Computed values

Ag1 Ga1 O2(11-20) surface (P3m1, no. 156), film thickness 8.0 Å by WC (remark: doubtful: the cells may differ in a second way, such as a distortion that only some of them made, so their differences needn't come from the stated change) -> E<sub>vac</sub> − E<sub>CBM</sub> 5.39 eV
O2 Te1(001) surface (P4<sub>3</sub>2<sub>1</sub>2, no. 96), film thickness 5.6 Å by HSE06@PBE -> E<sub>vac</sub> − E<sub>CBM</sub> 4.56 eV
Hg1 Mg1 Te3 Zn1(100) surface (Imm2, no. 44), film thickness 11.2 Å by HSE03 -> E<sub>vac</sub> − E<sub>CBM</sub> 3.77 eV
trigonal K<sub>2</sub>GeF<sub>6</sub>(10-10) surface, film thickness 9.7 Å by RPBE -> E<sub>vac</sub> − E<sub>CBM</sub> 0.75 eV
ZnGeAs2, (110) film, about 8 Å thick, with Bi for the outermost As by LAK -> E<sub>vac</sub> − E<sub>CBM</sub> 4.15 eV
InGaAl2P4 (P3m1), (11-20) surface, 5.9 Å film by HSE06@PBE -> E<sub>vac</sub> − E<sub>CBM</sub> 4.25 eV
Pb3 S2 Se1(110) surface (I4/mmm, no. 139), film thickness 12.2 Å by DFT-PBEsol -> E<sub>vac</sub> − E<sub>CBM</sub> 3.38 eV
monoclinic HfO2 (P21/c), (010) surface, 7.8 Å film by HSE06@PBE -> E<sub>vac</sub> − E<sub>CBM</sub> 1.57 eV [experimental value: HfO2 (phase not stated): electron affinity = 2.5 eV]
Ga5AlN6 (P31m), (10-10) surface, 9.6 Å film by DFT-PBE -> E<sub>vac</sub> − E<sub>CBM</sub> 3.99 eV
W2Mo2S7Se (Pm), sheet, 1 layer by PBE+D3(BJ) (remark: doubtful) -> E<sub>vac</sub> − E<sub>CBM</sub> 3.85 eV
In2GaSb3 (Imm2), (010) surface, 20.3 Å film by r2SCAN+rVV10 -> E<sub>vac</sub> − E<sub>CBM</sub> 4.20 eV
ordered Ga<sub>0.5</sub>Al<sub>0.5</sub>Bi(11-20) surface (P3m1, no. 156), film thickness 6.7 Å by DFT-PBEsol -> E<sub>vac</sub> − E<sub>CBM</sub> 4.41 eV
Bi2 Se1 Te2 (R-3m, no. 166), two-dimensional crystal, 3-layer by PBE+D3(BJ) -> E<sub>vac</sub> − E<sub>CBM</sub> 4.64 eV
Bi2 S3, two-dimensional crystal by PBE0@PBE -> E<sub>vac</sub> − E<sub>CBM</sub> 4.89 eV
MgCdS2 (P3m1), (11-20) surface, 6.1 Å film by DFT-r2SCAN -> E<sub>vac</sub> − E<sub>CBM</sub> 3.39 eV
ordered Sn<sub>0.5</sub>Ge<sub>0.5</sub>S, two-dimensional crystal by PBE0@PBE -> E<sub>vac</sub> − E<sub>CBM</sub> 3.33 eV
Al2 As2 Ga1 Sb1(010) surface (Cm, no. 8), film thickness 6.3 Å by DFT-PBE -> E<sub>vac</sub> − E<sub>CBM</sub> 4.84 eV
ordered GaP<sub>0.6</sub>As<sub>0.4</sub>(11-20) surface (R3m, no. 160), film thickness 4.0 Å by HSE03 -> E<sub>vac</sub> − E<sub>CBM</sub> 3.53 eV
KCl, (001) film, about 12 Å thick by DFT (LDA) -> E<sub>vac</sub> − E<sub>CBM</sub> 1.59 eV
tetragonal LaOCl(100) surface (P4/nmm, no. 129), film thickness 8.3 Å by HSE06@PBE -> E<sub>vac</sub> − E<sub>CBM</sub> 0.83 eV
ordered InP<sub>0.6</sub>Sb<sub>0.4</sub>(100) surface (I-4m2, no. 119), film thickness 6.5 Å by DFT-r2SCAN -> E<sub>vac</sub> − E<sub>CBM</sub> 4.55 eV
phenacite-type Ge<sub>3</sub>N<sub>4</sub>(0001) surface, film thickness 7.7 Å by PBE+D3 -> E<sub>vac</sub> − E<sub>CBM</sub> 5.26 eV
wurtzite LiCl(11-20) surface, film thickness 5.9 Å by vdW-DF-cx -> E<sub>vac</sub> − E<sub>CBM</sub> 1.35 eV
monoclinic NaOH(010) surface, film thickness 6.7 Å by DFT-PBEsol -> E<sub>vac</sub> − E<sub>CBM</sub> 1.44 eV